Simulation summary

crystal  symmetry  functional  remark  volume [Å³ per atom]
Ti₂Mo₂Ru  #139  mBEEF  -  15.0
CoCd₂O₃  #9  DFT (r2SCAN)  not the ground state  14.6
Cs2SnF6  P-3m1  hybrid DFT (HSE06)  -  20.2
MgZn₃Se₂STe  #8  PET-MAD-S 1.6 (machine-learned potential)  -  24.2